Computed values

r2SCAN+rVV10 run on SiMe3(OEt) adsorbed on amorphous SiO2 with 4.1 F per nm², 0.69 intact molecules per nm² (remark: one small patch, and a learned potential made the glass; the surface is metastable, as it has a lower form) finished: shortest non-bonded adsorbate H to surface Si distance = 2.90 angstrom